First-principles data

clean NiSi(010) slab (Miller indices referred to the Pnma cell with b shortest), surface Si atom (bonded to 4 Ni and Si, and to Al of the adsorbate; 0.2 Å above the adsorbate-free surface's top heavy atom) beside intact adsorbed AlMeCl2, surface coverage 0.89 nm⁻² / r2SCAN+rVV10 (remark: the thin slab distorts; the surface is metastable, as it has a lower form; at best metastable, as a reacted form is lower) / shortest Si–Ni bond length 2.29 Å / longest Si–Ni bond length 2.47 Å / Si-Si bond distance 2.50 Å / Si(surface)-Al(adsorbate) bond distance 2.49 Å